monoclinic Ga7BN8 (space group Cm, #8), Si_B center, in the growth that favours it most by r²SCAN with HSE06 band edges (remark: Its formation energy is below zero at every Fermi level, so either the crystal takes up this defect in bulk, or a competing phase that would limit it isn't listed) → defect formation energy of the +1 charge state for EF at the valence band edge -4.00 eV, defect formation energy of the 0 charge state for EF at the valence band edge -0.63 eV
TiGeO4 (space group Cmmm), O vacancy, site 4h at 0.2 0 0.5, in the growth that favours it most by r²SCAN with HSE06 band edges (remark: further charges may be stable) → defect formation energy of the +2 charge state for EF at the valence band edge -3.17 eV, defect formation energy of the +1 charge state for EF at the valence band edge -0.47 eV, defect formation energy of the 0 charge state for EF at the valence band edge 2.32 eV
triclinic NaAu(IO3)4 (space group P1, #1), V_Na center, in equilibrium with the phases into which the crystal would decompose by r²SCAN with HSE06 band edges → defect formation energy of the +1 charge state for EF at the valence band edge 1.54 eV, defect formation energy of the 0 charge state for EF at the valence band edge 1.82 eV, defect formation energy of the -1 charge state for EF at the valence band edge 2.90 eV
rhombohedral barium bismuthate, Cl_O center, in the growth that favours it most by r²SCAN with HSE06 band edges (remark: further charges may be stable) → defect formation energy of the +1 charge state for EF at the valence band edge 2.09 eV
wurtzite beryllium selenide, O_Se center, in the growth that favours it most by r²SCAN with HSE06 band edges → defect formation energy of the 0 charge state for EF at the valence band edge 2.15 eV, defect formation energy of the -1 charge state for EF at the valence band edge 5.68 eV, defect formation energy of the -2 charge state for EF at the valence band edge 8.62 eV
alarsite (aluminum arsenate), Si_As center, in the growth that favours it most by r²SCAN with HSE06 band edges (remark: further charges may be stable) → defect formation energy of the 0 charge state for EF at the valence band edge 1.57 eV, defect formation energy of the -1 charge state for EF at the valence band edge 4.41 eV
orthorhombic SrNb2O4 (space group Pbcm, #57), H_i center, in the growth that favours it most by r²SCAN with HSE06 band edges → defect formation energy of the +1 charge state for EF at the valence band edge 1.68 eV, defect formation energy of the -1 charge state for EF at the valence band edge 2.27 eV
monoclinic Ca2LaNbO6 (space group Pc, #7), F_O center, site 2a at 0.97 0.47 0.81, in the growth that favours it most by r²SCAN with HSE06 band edges (remark: further charges may be stable) → defect formation energy of the +1 charge state for EF at the valence band edge -3.26 eV, defect formation energy of the 0 charge state for EF at the valence band edge 0.96 eV
marcasite iron(II) disulfide, H_i center, in the growth that favours it most by r²SCAN with HSE06 band edges → defect formation energy of the +1 charge state for EF at the valence band edge 1.22 eV, defect formation energy of the 0 charge state for EF at the valence band edge 2.79 eV, defect formation energy of the -1 charge state for EF at the valence band edge 3.98 eV
orthorhombic Cd2BeO3 (space group Cmc2_1, #36), Li_Be center, in the growth that favours it most by r²SCAN with HSE06 band edges → defect formation energy of the +1 charge state for EF at the valence band edge 1.31 eV, defect formation energy of the 0 charge state for EF at the valence band edge 1.80 eV, defect formation energy of the -1 charge state for EF at the valence band edge 2.50 eV
β-CdP2 (space group P43212), O on P's site, site 8b at 0.02 0.02 0.63, in the growth that favours it most by r²SCAN with HSE06 band edges (remark: further charges may be stable) → defect formation energy of the +1 charge state for EF at the valence band edge 1.38 eV, defect formation energy of the 0 charge state for EF at the valence band edge 2.42 eV, defect formation energy of the -1 charge state for EF at the valence band edge 3.40 eV
Bi2ZnZrO6 (space group R3), Al on Zn's site, in the growth that favours it most by r²SCAN with HSE06 band edges → defect formation energy of the +1 charge state for EF at the valence band edge -1.92 eV, defect formation energy of the 0 charge state for EF at the valence band edge 1.40 eV, defect formation energy of the -1 charge state for EF at the valence band edge 4.80 eV